Computed values

| Crystal | Case | Method | Remark | Result |
|---|---|---|---|---|
| amorphous Ru50Zr50 with one Zr atom replaced by Li | mean over sites | RPBE on r2SCAN geometries | not checked against measurements; a learned potential made the glass; only 1 site gave a value | substitution energy (against bulk Li and bulk Zr) 1.60 eV |
| N-doped m-Hf0.5Zr0.5O2 (P21/c), 3.12% of anion sites substituted, with 1.56% compensating O vacancies | clamped to the polar phase's (111) plane at +2% biaxial strain, in its own lowest orientation, one quasi-random Hf16Zr16O61N2 cell | HSE06 on r2SCAN+rVV10 geometries | not checked against measurements | calculated band gap (counting any defect levels) 4.7 eV |
| a-InGaZnO4 at a low density of 5.53 g/cm³ | H atom (neighbours In at 1.78 Å (which has 3 O); nearest O at 2.73 and 2.77 Å) at an O vacancy with one H 2.6 Å away (charge 0; as H on metal; the missing O was bonded to 4 In; the metals nearest to the vacant site are In at 2.1 Å, In at 2.2 Å, In at 2.6 Å, In at 2.7 Å and Ga at 3.6 Å) | DFT-r2SCAN | a learned potential made the glass; this form is never the stable one in HSE06 | net s spin on the atom (in its PAW sphere) 0.018 electrons |
| adsorbate-free β-Si3N4(0001) | O atom (bonded to C and Si, and to Si of the surface; O-C 1.49 Å, O-Si 1.85 Å, O-surface Si 1.75 Å) of intact adsorbed Si(OEt)4, coverage 0.67 per nm² | HSE06 ΔSCF on r2SCAN+rVV10 geometries | not checked against measurements; the surface is metastable, as it has a lower form; partly dissociated, with a bond stretched by over 18% | core-level O 1s binding-energy shift (relative to O bonded to C and Si in gaseous Si(OEt)4) 1.58 eV |
| SiH3Cl adsorbed on Si-terminated tetragonal WSi2(112) precovered with 12.9 O per nm² | 1.24 nm² cell | rev-vdW-DF2 | the surface itself rearranges; it may split as it lands; may include a further rebuilding of the surface | shortest bond from adsorbate Cl to surface Si 2.71 Å; longest Si-H bond length within the adsorbate 1.49 Å; Si-Cl bond length within the adsorbate 2.12 Å |
| antipolar orthorhombic (Pbca) Hf0.5Zr0.5O2 with Y on 12.5% of the cation sites and F on 6.25% of the anion sites | stress-free, one quasi-random Hf14Zr14Y4O60F4 cell | r2SCAN+rVV10 | - | volume per cation site 34.09 Å³ |
| the gas-phase ion-pair formation e⁻ + Ru(vtms)(CO)4 → Ru(CO)4⁻ + SiMe3(vinyl)⁺ + e⁻ | vtms: vinyltrimethylsilane | ωB97M-V//ωB97X-D3(BJ) | not checked against measurements | thermochemical threshold energy at 0 K 8.70 eV |
| initially bare Cu(111), then modified (added S: 9.1 per nm²) | recoil ejection of S from the surface, kick along the outward normal to the S atom, which has 3 S-Cu bonds to the surface and is outermost, 0.66 nm² cell at 0 K | r2SCAN molecular dynamics | this method missed its lab check on differences between elements' cohesive energies; from the kinematics of one elastic head-on hit from behind, so not a sputtering threshold | minimum He ion energy to give the threshold recoil 17.0 eV; minimum Ne ion energy to give the threshold recoil 7.07 eV; minimum Ar ion energy to give the threshold recoil 6.79 eV; minimum Kr ion energy to give the threshold recoil 8.37 eV; minimum Xe ion energy to give the threshold recoil 10.6 eV; minimum electron energy to give the threshold recoil 90.0 keV |